Calculated properties

Formula & Space group & Functional & Result \\
\hline
hexagonal SrNi$_3$In$_2$ & P6/mmm & DFT-r2SCAN & optical absorption per unit volume of a small spherical particle in water between 400 and 700 nm 22 μm²/μm³; optical absorption per unit volume of a small spherical particle in water between 700 and 1350 nm 5.8 μm²/μm³ \\
tetragonal PtZn$_8$ & I4/mmm & DFT-r2SCAN & incompressibility 114 GPa \\
Rb2CeNi3S6 & Fmmm & DFT-r2SCAN & mean Bader charge on rubidium atoms 0.85 e; mean Bader charge on cerium atoms 1.89 e; mean Bader charge on nickel atoms 0.51 e; mean Bader charge on sulfur atoms -0.85 e \\
orthorhombic YScPdPt & Amm2 & DFT-r2SCAN & mean atomic volume 20 Å³ per atom \\